Computed values

| Compound | Space group | Case | Theory | Remark | Result |
|---|---|---|---|---|---|
| MoCaSiO₅ | No. 15 | neutral v_Ca center, 32 atoms per supercell | MS0 | - | highest spin magnetic moment among all atomic sites 1.439 μ_B |
| RuNi₂CaO₆ | No. 146 | - | HSE06 | - | highest spin magnetic moment among all atomic sites 1.829 μ_B |
| Sc6ReO12 | R-3 | - | HSE06 | - | highest spin magnetic moment among all atomic sites 0.549 μ_B |
| VScO₃ | No. 148 | (0001) surface, thickness t = 9.3 Å | HSE06 | - | highest spin magnetic moment among all atomic sites 1.647 μ_B |
| OsLi₂Cl₆ | No. 148 | - | HSE06 | - | highest spin magnetic moment among all atomic sites 1.623 μ_B |
| B2 CoSc | - | - | HSE03 | - | highest spin magnetic moment among all atomic sites 1.250 μ_B |
| copper pyrovanadate | No. 43 | (010) surface, thickness t = 10.2 Å | WC | not the ground state | highest spin magnetic moment among all atomic sites 0.499 μ_B |
| PuK₂Cl₆ | No. 12 | (110) surface, thickness t = 11.7 Å | HSE06 | - | highest spin magnetic moment among all atomic sites 4.249 μ_B |
| RbNiBr3 | P63/mmc | (11-20) surface, 7.2 Å film | HSE06 | not the ground state | highest spin magnetic moment among all atomic sites 1.648 μ_B |
| Sr3CaS4 | Cmmm | P substituting for S (next to 1 Ca and 5 Sr), 1 in 16 | r²SCAN | doubtful: two programs disagree under PBEsol | highest spin magnetic moment among all atomic sites 0.631 μ_B |
| Cs4RhO4 | C2/m | - | HSE06 | - | highest spin magnetic moment among all atomic sites 1.709 μ_B; median energy of optical excitations 7.964 eV |
| Cs3MnO3 | P1 | - | PBEsol | - | highest spin magnetic moment among all atomic sites 2.902 μ_B |
| VOF | P41212 | (001) surface, 4.6 Å film | HSE12 | - | highest spin magnetic moment among all atomic sites 1.654 μ_B |
| FeNaGe₂O₆ pyroxene | - | (110) surface, thickness t = 13.1 Å | HSE06 | not the ground state | highest spin magnetic moment among all atomic sites 4.141 μ_B |
| alpha-CuP₂O₄H₄ | - | - | r2SCAN+D4 | - | highest spin magnetic moment among all atomic sites 0.729 μ_B |
| M'-gadolinium tantalate | - | (010) surface, thickness t = 10.9 Å | PBEsol | - | highest spin magnetic moment among all atomic sites 6.864 μ_B |